## gaseous Htriaz, name: 1,3-diisopropyltriazene
CCSD(T)//ωB97X-D3(BJ) results
remark: more diffuse functions might bind the anion more; the ion is at best metastable
adiabatic electron affinity: -0.61 eV

## oxygen interstitial close to the amorphous SiO₂/amorphous InGaZnO₄ interface, 1.2 Å into the amorphous InGaZnO4 from interface 1, bonded to 1 In + 1 O at charge +2, bonded to 2 Ga + 1 In at charge -2, Fermi level at the VBM of amorphous InGaZnO4, against O2 molecules
HISS results
remark: one site in one model; the defect moves or rebonds away from this site; not checked against measurements
E_f (q = 0): 1.19 eV

## initially bare α-quartz SiO2(0001), closed by siloxane bridges, after replacing 1.4 O per nm² by 2 Cl each, 1.44 nm² cell
RPBE//r2SCAN+rVV10 results
remark: a rebuilt layer, which a real surface needn't reach
ΔV_vac relative to the unmodified surface, referenced to the bulk-like potential in the slab interior: 0.05 eV

## dissociation of adsorbed Al(CH₃)₂Cl into adsorbed Al(CH₃)₂ and Cl on CH₂CHCH₂-precovered Al/Co-terminated CoAl(110) (3.3 CH₂CHCH₂/nm²), in-plane cell area 0.91 nm²
optB88-vdW//rev-vdW-DF2 results
remark: the same calculation in rev-vdW-DF2 missed its lab check on clean surfaces' barriers; the barrier may be too high, as the path starts above the reactants' lowest state; the layer rearranges into a higher form than its reference, and a lower one may exist; no saddle, and the path may rise further
peak energy of the proposed reaction pathway with respect to the adsorbed reactant: 0.52 eV
barrier along the proposed path, relative to the gas-phase reactant: -0.94 eV